{"compound": "amorphous phase of In-Ga-Zn-O with 4:1:1 cation stoichiometry", "system": "In atom (neighbours O at 2.06, 2.07, 2.10, 2.18, 2.29 and 2.54 Å; nearest metal Zn at 3.07 Å), defect-free, melt-quenched sample 1", "method": "r2SCAN ΔSCF", "remark": "not checked against measurements; a learned potential made the glass", "E_B(In 3d) − ⟨E_B(In 3d, defect-free film)⟩ [eV]": -0.07}
{"compound": "low-density a-InGaZnO4 (ρ = 5.24 g/cm³)", "system": "In atom (with a share of the trapped electrons; neighbours O at 2.06, 2.14 and 2.17 Å; nearest metal In at 2.84 Å; 1.57 Å from the defect) at an O vacancy holding one H (charge -1; as H on metal; the missing O was bonded to 2 In and 1 Zn; nearest metals In at 1.6 Å, In at 1.8 Å, Zn at 2.2 Å, Zn at 2.6 Å and In at 3.4 Å)", "method": "LAK ΔSCF on r2SCAN geometries", "remark": "not checked against measurements; a learned potential made the glass; metals trap two of the electrons, and in HSE06 such forms are almost never as stable as charge +1; without the cell's charged background, about 0.2 eV higher per unit of positive charge", "E_B(In 3d) − ⟨E_B(In 3d, defect-free film)⟩ [eV]": -0.48}
{"compound": "non-crystalline In-Zn oxide of metal composition In:Zn = 1:1", "system": "In atom (neighbours O at 2.13, 2.16, 2.27 and 2.28 Å; H at 1.79 Å; nearest metal Zn at 3.11 Å; 1.79 Å from the defect) at an O vacancy holding one H (charge +1; as H on metal; the missing O was bonded to 2 In and 1 Zn; nearest metals In at 2.0 Å, Zn at 2.1 Å, In at 2.2 Å, In at 3.1 Å and Zn at 3.7 Å)", "method": "HSE06 ΔSCF on r2SCAN geometries", "remark": "not checked against measurements; a learned potential made the glass; without the cell's charged background, about 0.2 eV higher per unit of positive charge", "E_B(In 3d) − ⟨E_B(In 3d, defect-free film)⟩ [eV]": 0.65}
{"compound": "non-crystalline In-Ga oxide of metal composition In:Ga = 3:1", "system": "In atom (with a share of the trapped electrons; neighbours O at 2.10, 2.24, 2.28, 2.31 and 2.35 Å; nearest metal Ga at 2.83 Å; 1.9 Å from the defect) at an O vacancy (charge 0; the missing O was bonded to 2 In and 2 Ga; nearest metals Ga at 1.8 Å, In at 1.9 Å, Ga at 2.2 Å, In at 2.7 Å and Ga at 3.3 Å)", "method": "HSE06 ΔSCF on r2SCAN geometries", "remark": "not checked against measurements; a learned potential made the glass; it may ionize in a larger cell", "E_B(In 3d) − ⟨E_B(In 3d, defect-free film)⟩ [eV]": -0.51}
{"compound": "non-crystalline In-Zn oxide of metal composition In:Zn = 1:5", "system": "In atom (with a share of the trapped electrons; neighbours O at 2.17, 2.22 and 2.27 Å; nearest metal Zn at 2.80 Å; 4.38 Å from the defect) at interstitial H (charge -1; as a hydroxyl; nearest metals Zn at 2.4 Å, Zn at 2.4 Å, Zn at 2.6 Å, Zn at 2.8 Å and Zn at 2.9 Å)", "method": "LAK ΔSCF on r2SCAN geometries", "remark": "not checked against measurements; a learned potential made the glass; it may ionize in a larger cell; metals trap two of the electrons, and in HSE06 such forms are almost never as stable as charge +1; includes a lasting rearrangement of the glass; without the cell's charged background, about 0.2 eV higher per unit of positive charge", "E_B(In 3d) − ⟨E_B(In 3d, defect-free film)⟩ [eV]": -0.43}
{"compound": "InP", "system": "vacancy on the P sublattice, charge +1, atom: In with 3 P at 2.51 Å, 2.9 Å from the defect", "method": "r2SCAN ΔSCF", "remark": "such values missed their lab check, which had only other elements; one k-point can split like atoms by about 0.3 eV", "In 3d core-level shift relative to the perfect crystal [eV]": 0.70, "initial-state contribution to the In 3d core-level shift relative to the perfect crystal [eV]": 0.81, "ΔE_B(In 3d) due to final-state effects (vs. the pristine host) [eV]": -0.11}
{"compound": "amorphous phase of In-Ga-Zn-O with 2:1:2 cation stoichiometry", "system": "In atom (with a share of the trapped electrons; neighbours O at 2.16, 2.18, 2.35, 2.46 and 2.47 Å; nearest metal In at 2.81 Å; 4.37 Å from the defect) at interstitial H (charge -1; as a hydroxyl; nearest metals Ga at 2.3 Å, In at 2.4 Å, Zn at 2.7 Å, In at 2.7 Å and Zn at 2.8 Å)", "method": "HSE06 ΔSCF on r2SCAN geometries", "remark": "not checked against measurements; a learned potential made the glass; it may ionize in a larger cell; metals trap two of the electrons, and in HSE06 such forms are almost never as stable as charge +1; without the cell's charged background, about 0.2 eV higher per unit of positive charge", "E_B(In 3d) − ⟨E_B(In 3d, defect-free film)⟩ [eV]": -0.74}
{"compound": "non-crystalline In-Zn oxide of metal composition In:Zn = 2:1", "system": "In atom (neighbours O at 2.05, 2.08, 2.16, 2.17 and 2.28 Å; nearest metal Zn at 3.07 Å; 2.37 Å from the defect) at interstitial H (charge +1; as a hydroxyl; nearest metals In at 2.4 Å, In at 2.7 Å, In at 2.8 Å, In at 2.9 Å and In at 3.3 Å)", "method": "r2SCAN ΔSCF", "remark": "not checked against measurements; a learned potential made the glass; without the cell's charged background, about 0.2 eV higher per unit of positive charge", "E_B(In 3d) − ⟨E_B(In 3d, defect-free film)⟩ [eV]": 0.18}
{"compound": "amorphous phase of In-Ga-Zn-O with 1:3:6 cation stoichiometry", "system": "In atom (with a share of the trapped electrons; neighbours O at 2.18, 2.22, 2.28 and 2.28 Å; nearest metal Zn at 2.94 Å; 2.71 Å from the defect) at interstitial H (charge -1; as a hydroxyl; nearest metals Zn at 2.4 Å, Zn at 2.4 Å, Zn at 2.6 Å, Zn at 2.7 Å and In at 2.7 Å)", "method": "r2SCAN ΔSCF", "remark": "not checked against measurements; a learned potential made the glass; it may ionize in a larger cell; metals trap two of the electrons, and in HSE06 such forms are almost never as stable as charge +1; without the cell's charged background, about 0.2 eV higher per unit of positive charge", "E_B(In 3d) − ⟨E_B(In 3d, defect-free film)⟩ [eV]": -0.74}
{"compound": "amorphous phase of In-Ga-Zn-O with 3:2:1 cation stoichiometry", "system": "In atom (neighbours O at 2.07, 2.10, 2.11, 2.13 and 2.34 Å; nearest metal Zn at 2.94 Å; 2.56 Å from the defect) at interstitial H (charge +1; as a hydroxyl; nearest metals In at 2.6 Å, Ga at 2.6 Å, In at 2.8 Å, In at 3.1 Å and In at 3.1 Å)", "method": "HSE06 ΔSCF on r2SCAN geometries", "remark": "not checked against measurements; a learned potential made the glass; includes a lasting rearrangement of the glass; without the cell's charged background, about 0.2 eV higher per unit of positive charge", "E_B(In 3d) − ⟨E_B(In 3d, defect-free film)⟩ [eV]": 0.03}
{"compound": "non-crystalline In-Ga oxide of metal composition In:Ga = 1:1", "system": "In atom (with a share of the trapped electrons; neighbours O at 2.14, 2.20, 2.31, 2.52 and 2.54 Å; nearest metal In at 3.04 Å; 2.67 Å from the defect) at interstitial H (charge -1; as a hydroxyl; nearest metals In at 2.4 Å, Ga at 2.5 Å, In at 2.5 Å, In at 2.7 Å and Ga at 3.0 Å)", "method": "HSE06 ΔSCF on r2SCAN geometries", "remark": "not checked against measurements; a learned potential made the glass; metals trap two of the electrons, and in HSE06 such forms are almost never as stable as charge +1; includes a lasting rearrangement of the glass; without the cell's charged background, about 0.2 eV higher per unit of positive charge", "E_B(In 3d) − ⟨E_B(In 3d, defect-free film)⟩ [eV]": -0.46}
{"compound": "non-crystalline In-Ga oxide of metal composition In:Ga = 1:2", "system": "In atom (neighbours O at 2.08, 2.17, 2.18, 2.25, 2.27 and 2.36 Å; nearest metal Ga at 3.17 Å), defect-free, melt-quenched sample 1", "method": "HSE06 ΔSCF on r2SCAN geometries", "remark": "not checked against measurements; a learned potential made the glass", "E_B(In 3d) − ⟨E_B(In 3d, defect-free film)⟩ [eV]": 0.33}
{"compound": "amorphous phase of In-Ga-Zn-O with 4:2:3 cation stoichiometry", "system": "In atom (with a share of the trapped electrons; neighbours O at 2.13, 2.17 and 2.25 Å; nearest metal In at 2.95 Å; 1.88 Å from the defect) at an O vacancy holding one H (charge -1; as H on metal; the missing O was bonded to 3 In and 1 Zn; nearest metals In at 1.9 Å, In at 2.2 Å, In at 2.2 Å, In at 2.4 Å and Zn at 2.9 Å)", "method": "LAK ΔSCF on r2SCAN geometries", "remark": "not checked against measurements; a learned potential made the glass; it may ionize in a larger cell; metals trap two of the electrons, and in HSE06 such forms are almost never as stable as charge +1; without the cell's charged background, about 0.2 eV higher per unit of positive charge", "E_B(In 3d) − ⟨E_B(In 3d, defect-free film)⟩ [eV]": -0.51}
{"compound": "all-amorphous Al2O3-on-In3GaZn2O8 stack", "system": "In atom (bonded to 3 O at 2.11 to 2.21 Å and 1 Ga at 2.71 Å; 1.6 Å from the defect's centre; 1.0 Å into the amorphous In3GaZn2O8 from the interface) at an O vacancy (charge 0; 0.1 Å into the amorphous In3GaZn2O8 from the interface) in a stack", "method": "r2SCAN ΔSCF on HSE06 geometries", "remark": "atoms' shifts narrowly missed their lab check; one small model of the interface; not converged with the cell's size", "In 3d core-level shift relative to the same atom in the defect-free structure [eV]": -0.09}
{"compound": "amorphous In2O3 (a-In2O3)", "system": "In atom (neighbours O at 2.08, 2.11, 2.14, 2.16 and 2.24 Å; nearest metal In at 3.27 Å; 2.74 Å from the defect) at interstitial H (charge +1; as a hydroxyl; nearest metals In at 2.7 Å, In at 2.7 Å, In at 2.7 Å, In at 2.8 Å and In at 2.9 Å)", "method": "LAK ΔSCF on r2SCAN geometries", "remark": "not checked against measurements; a learned potential made the glass; without the cell's charged background, about 0.2 eV higher per unit of positive charge", "E_B(In 3d) − ⟨E_B(In 3d, defect-free film)⟩ [eV]": 0.34}
{"compound": "amorphous phase of In-Ga-Zn-O with 3:1:1 cation stoichiometry", "system": "In atom (with a share of the trapped electrons; neighbours O at 2.13, 2.18 and 2.34 Å; nearest metal Zn at 2.61 Å; 2.87 Å from the defect) at interstitial H (charge -1; as a hydroxyl; nearest metals In at 2.7 Å, In at 2.8 Å, In at 2.9 Å, Ga at 2.9 Å and Zn at 3.1 Å)", "method": "r2SCAN ΔSCF", "remark": "not checked against measurements; a learned potential made the glass; it may ionize in a larger cell; metals trap two of the electrons, and in HSE06 such forms are almost never as stable as charge +1; includes a lasting rearrangement of the glass; without the cell's charged background, about 0.2 eV higher per unit of positive charge", "E_B(In 3d) − ⟨E_B(In 3d, defect-free film)⟩ [eV]": -0.62}
{"compound": "amorphous phase of In-Ga-Zn-O with 1:1:2 cation stoichiometry", "system": "In atom (with a share of the trapped electrons; neighbours O at 2.12, 2.16, 2.19 and 2.48 Å; nearest metal Zn at 2.58 Å; 1.81 Å from the defect) at an O vacancy (charge 0; the missing O was bonded to 3 In and 1 Zn; nearest metals In at 1.8 Å, Zn at 1.8 Å, In at 2.2 Å, In at 2.9 Å and Zn at 3.7 Å)", "method": "HSE06 ΔSCF on r2SCAN geometries", "remark": "not checked against measurements; a learned potential made the glass", "E_B(In 3d) − ⟨E_B(In 3d, defect-free film)⟩ [eV]": -0.16}
{"compound": "amorphous In-Ga-Zn oxide (In:Ga:Zn = 3:1:2)", "system": "In atom (with a share of the trapped electrons; neighbours O at 2.08, 2.11, 2.24 and 2.27 Å; nearest metal In at 2.81 Å; 5.21 Å from the defect) at interstitial H (charge -1; as a hydroxyl; nearest metals In at 2.6 Å, In at 2.6 Å, Ga at 2.7 Å, Zn at 2.8 Å and In at 3.1 Å)", "method": "LAK ΔSCF on r2SCAN geometries", "remark": "not checked against measurements; a learned potential made the glass; it may ionize in a larger cell; metals trap two of the electrons, and in HSE06 such forms are almost never as stable as charge +1; without the cell's charged background, about 0.2 eV higher per unit of positive charge", "E_B(In 3d) − ⟨E_B(In 3d, defect-free film)⟩ [eV]": -0.31}
{"compound": "pseudomorphic In0.5Ga0.5As/InP(001)", "system": "mean line of the regular In atoms inside the InP in a stack", "method": "HSE06 ΔSCF", "remark": "one small model of the interface; the alloy is an ordered stand-in; includes this model's interface dipole", "In 3d binding energy shift relative to the average inside the In0.5Ga0.5As layer [eV]": 0.15}
{"compound": "amorphous phase of In-Ga-Zn-O with 5:1:6 cation stoichiometry", "system": "In atom (neighbours O at 2.01, 2.04, 2.22 and 2.51 Å; H at 1.89 Å; nearest metal In at 3.22 Å; 1.89 Å from the defect) at an O vacancy holding one H (charge +1; as H on metal; the missing O was bonded to 2 In and 2 Zn; nearest metals Zn at 2.0 Å, In at 2.2 Å, Zn at 2.2 Å, In at 2.3 Å and Ga at 3.7 Å)", "method": "LAK ΔSCF on r2SCAN geometries", "remark": "not checked against measurements; a learned potential made the glass; without the cell's charged background, about 0.2 eV higher per unit of positive charge", "E_B(In 3d) − ⟨E_B(In 3d, defect-free film)⟩ [eV]": 0.19}
{"compound": "amorphous In-Ga-Zn oxide (In:Ga:Zn = 2:1:1)", "system": "In atom (with a share of the trapped electrons; neighbours O at 2.18, 2.26, 2.35 and 2.46 Å; nearest metal Zn at 2.60 Å; 4.01 Å from the defect) at interstitial H (charge -1; as a hydroxyl; nearest metals In at 2.5 Å, Zn at 2.5 Å, In at 2.6 Å, In at 2.6 Å and Zn at 2.7 Å)", "method": "LAK ΔSCF on r2SCAN geometries", "remark": "not checked against measurements; a learned potential made the glass; metals trap two of the electrons, and in HSE06 such forms are almost never as stable as charge +1; without the cell's charged background, about 0.2 eV higher per unit of positive charge", "E_B(In 3d) − ⟨E_B(In 3d, defect-free film)⟩ [eV]": -0.23}
{"compound": "amorphous phase of In-Ga-Zn-O with 10:1:1 cation stoichiometry", "system": "In atom (neighbours O at 2.04, 2.05, 2.10, 2.24 and 2.32 Å; nearest metal In at 3.06 Å; 2.05 Å from the defect) at an O vacancy (charge +2; the missing O was bonded to 2 In and 1 Ga; nearest metals In at 2.0 Å, In at 2.2 Å, Ga at 2.3 Å, In at 3.6 Å and Zn at 3.8 Å)", "method": "r2SCAN ΔSCF", "remark": "not checked against measurements; a learned potential made the glass; includes a lasting rearrangement of the glass; without the cell's charged background, about 0.2 eV higher per unit of positive charge", "E_B(In 3d) − ⟨E_B(In 3d, defect-free film)⟩ [eV]": 0.18}
{"compound": "non-crystalline In-Zn oxide of metal composition In:Zn = 5:1", "system": "metal with a share of the trapped electrons at an O vacancy (charge 0)", "method": "HSE06 ΔSCF on r2SCAN geometries", "remark": "not checked against measurements; a learned potential made the glass; most sites may ionize in a larger cell; some sites aren't minima in HSE06; some sites include a lasting rearrangement of the glass", "ΔE_B(In 3d) relative to the In average in the defect-free film (mean of the 4 sites coordinated to 5 O) [eV]": -0.51}